Computed values

We ran r2SCAN meta-GGA on BaCaMgAsP (space group Cmc21) and found that its refractive index for light polarized along the a axis is 2.783, its nb is 2.801 and its refractive index nc (E ∥ c) is 2.783.